Calculated properties

HSE06 on r2SCAN geometries run on non-crystalline In–Ga–Zn oxide with [In]:[Ga]:[Zn] = 1:4:1, Ga atom (bonded to 4 O at 1.83 to 1.93 Å), quenched structure 4, no defects (remark: such values missed their lab check; a learned potential made the glass) finished: C_Q(⁷¹Ga) = 18.6 MHz
DFT-r2SCAN run on amorphous gallium zinc oxide (2:1 Ga:Zn) with one O replaced by F, on a threefold-coordinated O site with Ga neighbors at 1.84, 1.86 and 1.89 Å in the pristine host (remark: a learned potential made the glass; not checked against measurements; one site in one model; a lower form exists) finished: Fermi level, counted upwards from the conduction band minimum, at which the ion takes two electrons and parts into a neutral O vacancy and a distant ion (charge +1) = 0.41 eV
ωB97M-V/SMD//B3LYP-D4 run on NH4⁺-assisted Si–Ge cleavage by aqueous HF2⁻ in the Si(OH)3-GeH3 model of SiGe, 3 additional explicit water molecules, 1 M preassociated etchant, associative pathway (remark: this method missed its lab check; ωB97M-V's barriers for Ge and SiGe are far above those from measured etch rates) finished: maximum Gibbs energy rise from the reactants or any minimum to a later transition state at 25 °C = 41.5 kJ/mol, log10 of the per-bond transition state theory rate in s⁻¹ at 25 °C with 1 M preformed etchant complex = 5.5
TASK run on Ga_Si near the Si3N4/GaN heterointerface on the polar faces, GaN(0001)/a-Si3N4, Ga face, interface 1, 5.6 Å into a-Si3N4, site coordinated by 4 N (remark: one site in one model; the glass itself may hold the carrier; includes a wider rearrangement of the stack; involves a charge at which the stack's own anions bond to each other; its depth differs with its charge; the same calculation in HSE06 missed its lab check) finished: Et − Ev (+1/-1), GaN = 0.91 eV
TASK on r2SCAN geometries run on SiGe (F-43m) with 6.25% of the Ge atoms replaced by V (1.5×10²¹ cm⁻³), non-SOC calculation, ordered alloy host at its undoped r2SCAN lattice constants, periodic neutral impurity array (remark: not checked against measurements) finished: distance of the Fermi level below the top of the valence band when as many holes are added to the undoped host's rigid bands = 0.501 eV, DOS(EF) of the pristine host under equivalent rigid-band hole doping = 5e+21 per eV per cm³
HISS run on monoclinic hafnia (P21/c), Fe interstitial (Fe_{i}), total magnetic moment 3 μB for q = +1 and 2 μB for q = 0 (remark: one vibration describes it poorly; from an extrapolated curve; such values missed their lab check) finished: mean number of phonons emitted (Huang–Rhys factor) on relaxing in charge state 0 from the charge +1 geometry = 45
r2SCAN+rVV10 run on α-quartz SiO2(10-10) with a vicinal silanol density of 7.6 nm⁻², band of the bend of OH bonded to Hf and Si (mixed with the Si-O stretch of O bonded to Hf and Si; the higher in wavenumber of 2 such; one mode per cell) at the reacting site after the step O-H* + HfCl4 → O-HfCl3* + HCl, A_cell = 1.3 nm² (remark: such values missed their lab check in r2SCAN+rVV10; the product may have lower forms) finished: harmonic vibrational wavenumber ν̃ = 1091 1/cm
DFT-HSE06 run on SiO2/4H-SiC (polar faces), added N atom (bonded to 3 C at 1.57 to 1.58 Å; 1.1 Å into the 4H-SiC from the interface at the Si face (0001) of 4H-SiC) at a Si dangling bond (backed by three C) with N in place of the Si (charge 0; 1.1 Å into the 4H-SiC from the interface at the Si face (0001) of 4H-SiC) in a stack (remark: one small model of the interface) finished: nitrogen partial atomic charge (IAO scheme, ground state) = -0.27 e
HSE06 on r2SCAN geometries run on amorphous In-Ga mixed oxide with a molar In-to-Ga ratio of 1:2, O atom (bonded to 3 In and 1 Ga at 1.98 to 2.37 Å), quenched structure 7, no defects (remark: such values missed their lab check; a learned potential made the glass) finished: C_Q(¹⁷O) = 3.37 MHz
r2SCAN-D4//ωB97X-D3(BJ) run on gaseous CoCl2(NCMe), name: (acetonitrile)dichlorocobalt (remark: not checked against measurements; the ion may have a lower form) finished: adiabatic electron affinity (anion is a weakly bound complex of fragments) = 2.06 eV
RPBE on r2SCAN geometries run on W2N (I41/amd), Si on N's site (remark: not checked against measurements; the host's order may not be its lowest) finished: defect formation energy of dissolved Si, chemical potentials set by bulk Si and N2 = 3.78 eV
harmonic transition-state theory on rev-vdW-DF2 run on the reaction HCOOH* → COOH* + H* on Ru(10-15) precovered with 1.2 dmpd per nm², 1.69 nm² cell, dmpd: 2,4-dimethylpentadienyl (remark: this method missed its lab check on clean surfaces' barriers) finished: log₁₀ of the forward rate constant kf (s⁻¹) at 200 °C = 10.0, log₁₀ of the forward rate constant kf (s⁻¹) at 300 °C = 10.6, log₁₀ of the forward rate constant kf (s⁻¹) at 400 °C = 11.1, log10(k_rev/s⁻¹) at 300 °C, per site at unit coverages = 4.3
RPBE//rev-vdW-DF2 run on elementary step Al(CH3)2Cl* → Al(CH3)2* + Cl* over Al/Ir-terminated IrAl(110) with 3.9 Al adatoms per nm², lateral cell area: 1.02 nm² (remark: the clean surface's value is doubtful) finished: transition-state energy relative to that on the clean surface, both referenced to the gas phase = -0.61 eV
a mean-field microkinetic model on rev-vdW-DF2 (worse than guessing on published processes) run on thermal atomic layer deposition of Ti5Si3 on Si/Ti-terminated Ti5Si3(0001), first dose [Ti(CH3CH(CH3)O)4], second dose SiH4, doses: 10 Pa for 2 s then 100 Pa for 10 s, with 5 s purges (remark: this model missed its lab check; the model has no sink for the precursor's carbon, so any that stays limits growth; no growth of Ti5Si3, with solid TiO favoured; that may be false, as this functional puts deposition too far uphill) finished: net Si loading per cycle at T = 100 °C = 0.00 atoms/nm², net Ti loading per cycle at T = 100 °C = 0.00 atoms/nm²
DFT-r2SCAN run on polar o-Hf0.5Zr0.5O2 co-doped with cation-site Al (6.25%) and anion-site H (3.12%), stress-free, Hf15Zr15Al2O62H2 SQS supercell, one configuration (remark: not checked against measurements) finished: a lattice parameter = 5.270 angstrom, unit-cell parameter b = 5.023 angstrom, c-axis lattice parameter = 5.051 angstrom
r2SCAN+rVV10 run on WO3 in non-crystalline form, reaction W-O + HBr → W-Br + H-O of one molecule with one W-O bond, single typical site, bond length 1.91 Å, target W coordination: 5 O, leaving O coordination: 2 W, bond angle at O: 108°, molecule alongside but not yet reacted (remark: a learned potential made the glass; its cells are open ones, with large voids) finished: interatomic distance from the attacked W center to the leaving-group O = 1.91 angstrom, W–Br_mol distance at the attacked W = 3.22 angstrom, distance d(Br–H) between the molecule's Br and the H being transferred = 1.49 angstrom, O···H distance (leaving atom to transferred atom) = 3.87 angstrom
r2SCAN on HSE06 geometries run on wurtzite GaN (P63mc), Be on Ga's site next to a vacancy of N, charge +1, spin 1/2, about C3v symmetry, nucleus: N with 1 Be at 1.71 Å and 3 Ga at 1.94 to 1.97 Å, 3.3 Å from the atom with the most spin, mean of 3 alike (remark: this charge is never the stable one; in a test radical the isotropic part was over 25% off the all-electron value) finished: isotropic part of the nitrogen-14 hyperfine tensor = 1.67 MHz, dipolar hyperfine coupling T of ¹⁴N (A∥ = A_iso + 2T) = 0.43 MHz
PBEsol on r2SCAN+rVV10 geometries run on Pca2_1 ZrO2 (001) slab in vacuum (8 cation layers), c as the polar axis, each termination takes up 2 H2O per cell of area 27 Å², terminations named for their as-cleaved polarity (remark: not checked against measurements; the film left that phase as it relaxed, and what it became depends on the search) finished: surface excess energy per unit area relative to the parent crystal and gaseous H2O at 0 K, averaged over both sides = -0.275 J m-2, ΔE vs. bulk m-phase (P21/c) and free H2O at 0 K = -5.1 meV per cation
HSE06+D3(BJ) run on interstitial H defect in the near-interface region of an amorphous Al2O3/monolayer MoS2 stack, 0.3 Å into the monolayer MoS2 from interface 2, bonded to 1 O at charge +1, bonded to 1 S at charge -1, Fermi level at the VBM of monolayer MoS2, against H2 molecules (remark: one site in one model; not checked against measurements) finished: E^f (q = 0) = 1.30 eV, E^f (q = -1) = 3.21 eV
DFT-HSE06 run on hafnon (hafnium silicate), defect pair of a substitutional N impurity at the O site and a substitutional Ti impurity at the Hf site (N_{O}–Ti_{Hf}), lowest-energy structure taken separately for each charge (remark: the supercell may bias an open shell's anisotropy; not checked against measurements) finished: ΔE^f (q = 0, hydrostatic, ΔV/V0 = -1.5%) = -103 meV, ΔE^f (q = 0, hydrostatic, ΔV/V0 = +1.5%) = 96 meV, strain-induced shift in formation energy under -2% in-plane biaxial strain on (001), charge state q = 0 = -287 meV, strain-induced shift in formation energy under +2% in-plane biaxial strain on (001), charge state q = 0 = 204 meV, change in defect formation energy at -1% strain under uniaxial stress along [100] for charge state 0, most favorable orientation = -79 meV, change in defect formation energy at +1% strain under uniaxial stress along [100] for charge state 0, most favorable orientation = 38 meV
RPBE//r2SCAN+rVV10 run on HfO2(-111) (monoclinic, fluorinated surface, 18.3 F/nm²), reaction Hf* + 4 F* + 4 Ga(NMe2)3(g) → Hf vacancy + Hf(NMe2)4(g) + 4 GaF(NMe2)2(g) at a top Hf atom (originally bonded to 6 F; already out on the surface, 6.3 Å from its lattice site), 1.31 nm² supercell with the surface rebuilt (remark: r2SCAN+rVV10 missed its lab check on which materials etch; the surface has many rebuilt forms, and lower ones may exist; the surface is metastable, as it has a lower form) finished: overall ΔE per removed atom = 2.47 eV
rev-vdW-DF2 run on the reaction N2O* → N2* + O* on Ir(111) precovered with 1.9 (EtCp) per nm², 1.61 nm² cell (remark: this method missed its lab check on clean surfaces' barriers; no saddle was found on the path) finished: peak energy of the proposed reaction pathway with respect to the adsorbed reactant = 0.00 eV, maximum of the proposed path's energy profile (separately adsorbed products set to zero) = 1.95 eV, maximum energy along the proposed reaction path, relative to the gas-phase reactant = -0.85 eV
ωB97M-V/C-PCM//B3LYP-D4 run on Si-N bond scission by aqueous H3PO4 in Si(NH2)F2-N(SiH3)2 (a model cluster for Si3N4), with 3 extra explicit water molecules and 1 M etchant, via an associative route (remark: this method missed its lab check) finished: relative free energy ΔG of the adduct IM1 at 25 °C (separated reactants taken as zero) = 24.1 kJ/mol
r2SCAN molecular dynamics run on initially bare Mo(110), then modified (added N: 4.8 per nm²), recoil ejection of MoN from the surface, kick along the outward normal to the group MoN as a whole with ligands that it shared with its neighbours, which has 10 Mo-Mo, 1 Mo-N and 2 N-Mo bonds to the surface and whose Mo lies 0.94 Å below the highest atom, 0.84 nm² cell at 0 K (remark: not checked against measurements) finished: estimated kinetic energy remaining in the outward motion of Mo once free of the surface, given a recoil of 10.92 eV = 0.23 eV, estimated kinetic energy remaining in the outward motion of Mo once free of the surface, given a recoil of 11.22 eV = 0.56 eV, estimated kinetic energy remaining in the outward motion of Mo once free of the surface, given a recoil of 13.05 eV = 2.37 eV, estimated kinetic energy remaining in the outward motion of Mo once free of the surface, given a recoil of 16.18 eV = 5.91 eV
RPBE//rev-vdW-DF2 run on decomposition of adsorbed SiF4 to adsorbed SiF3 and adsorbed F on silicon-terminated tetragonal WSi2(112) with 14.5 extra silicon atoms preadsorbed per square nanometer, lateral cell area: 1.24 nm² (remark: an adsorbed state may be short-lived; the barrier may be far too high, as the path may not begin at the reactant's lowest pose; the search may have missed a lower arrangement of the layer; DFT didn't follow the whole path) finished: activation energy (Ea) relative to the adsorbed reactant state = 1.03 eV
ωB97X-D3(BJ) run on gaseous VCl3(NiPr2), name: trichloro(diisopropylamido)vanadium finished: maximum Cl–V–N valence angle = 113 °
HSE06 ΔSCF on r2SCAN+rVV10 geometries run on OH/H-terminated Si(100)-(2×1) (one of each per dimer, all OH on the same side of the dimer row), C atom (in a molecule with no bond to the surface; bonded to 3 H and S) of intact adsorbed MeSO3H, at a coverage of 0.85/nm² (remark: its lab check passed, but had no case like this; the surface is metastable, as it has a lower form; at best metastable, as a reacted form is lower) finished: BE(C 1s) relative to E_vac of the surface prior to adsorption (single-line experimental calibration) = 291.12 eV
DFT-r2SCAN run on amorphous Ga-Zn mixed oxide with a molar Ga-to-Zn ratio of 5:1, O atom (bonded to 3 Ga; 2.89 Å from the defect) at interstitial H (charge -1; as a hydroxyl; nearest metals Ga at 2.4 Å, Ga at 2.6 Å, Zn at 2.6 Å, Ga at 2.7 Å and Zn at 2.9 Å) (remark: such values missed their lab check; a learned potential made the glass; metals trap two of the electrons; includes a lasting rearrangement of the glass) finished: C_Q(¹⁷O) = 5.68 MHz, quadrupole asymmetry parameter η = 0.69
DFT-r2SCAN run on amorphous In-Ga mixed oxide with a molar In-to-Ga ratio of 1:1, Ga atom (bonded to 4 O at 1.81 to 1.87 Å), quenched structure 8, no defects (remark: such values missed their lab check; a learned potential made the glass) finished: C_Q(⁷¹Ga) = 23.8 MHz, quadrupole asymmetry parameter η = 0.35
r2SCAN+rVV10 run on polar orthorhombic (Pca21) Hf0.5Zr0.5O2 with Be on 3.12% of the cation sites and compensating vacancies on 1.56% of the O sites, (001) film at 0% biaxial strain, one quasi-random Zr16Hf15BeO63 cell, uniform polarization reversal through the tetragonal structure (remark: not checked against measurements; the tetragonal structure is distorted) finished: polarization switching barrier = 40.7 meV per formula unit, energy difference between the reversed and initial states at fixed dopant positions = 17.0 meV per formula unit, half the switched polarization along c = 45.5 μC/cm2
RPBE at r2SCAN's lattice run on zinc-blende gallium arsenide (F-43m), defect pair of a substitutional N impurity at the As site and a substitutional O impurity at the As site (N_{As}–O_{As}), charge +1, Cs symmetry, local vibrational mode: the 2nd highest of 6 finished: harmonic frequency calculated in the 64-atom host supercell with one k-point = 436 1/cm
DFT-r2SCAN run on 2H-aluminum nitride, defect pair of a substitutional C impurity at the N site and a substitutional Y impurity at the Al site (C_{N}–Y_{Al}), lowest-energy structure taken separately for each charge (remark: not checked against measurements) finished: relaxation volume ΔV_rel of the 0 charge state = 15.6 Å³, formation energy sensitivity to equibiaxial tensile strain in the (001) plane for the defect with charge 0, ∂E_form/∂ε = -418 meV/%, dE_f/dε (uniaxial stress ∥ [100], tensile ε > 0, q = 0) = -149 meV/%